First-principles data

A-lanthana, native O interstitial, charge +1, spin 1/2, about Ci symmetry, nucleus: La with 7 O at 2.29 to 2.73 Å, 2.58 Å from the atom with the most spin, mean of 2 alike
functional: PBEsol on HSE06 geometries
remark: this charge is never the stable one; the isotropic part lacks core polarization
¹³⁹La Fermi contact hyperfine coupling: -7.38 MHz
¹³⁹La dipolar hyperfine term A_dip (A∥ = A_iso + 2A_dip): 1.40 MHz